First-principles data

formula & system & method & remark & (+/0) donor level above the valence band [eV] & (+/0) donor level below the conduction band [eV] \\
\hline
m-HfO2 & substitutional Lu impurity at the Hf site paired with a substitutional Lu impurity at the Hf site (Lu_Hf–Lu_Hf), net spin 1 μB at charge +1 and 0 μB at charge 0 & HISS & the host itself traps this carrier about as well; this method missed its lab check & 0.99 & 5.59 \\